DFT results

Sn at the Σ13 (510)[001] STGB in bcc Mo, most compressed Mo substitutional site, solute coverage 1/0.76 nm⁻² by DFT (r2SCAN) (remark: this method missed its lab check) => E$_{seg}$ vs. substitutional solute in bulk Mo (E$_{seg}$ < 0: segregation favored) 0.00 eV
Ti at the coincidence interface of Mo(110) with TiN(001), one solute atom per 0.84 nm², matched at 12:10 surface cells, rotated by 26.2°, TiN strained by -1.9% and -4.1% by RPBE (remark: not checked against measurements; an idealized interface, with no sites tried inside the TiN) => E$_{seg}$ at the most favorable segregation site, relative to a substitutional site in bulk Mo (negative if bound) -0.12 eV